Simulation summary

Rh3BaGe2 [Imma], Ga_Ge, 1 in 12; DFT-r2SCAN; substitution energy 0.13 eV
Al4CuAg2Ir [P3m1], Au_Ir, 1 in 4; DFT-r2SCAN; density of states within about 0.4 eV of the Fermi energy 0.203 states/eV per atom